Compound, Space group, Theory, Average volume per atom [Å³/atom]
Ba2Mg3Ga2, C2/m, r2SCAN meta-GGA, 30
La4Bi2SeS, Imma, r²SCAN+rVV10, 31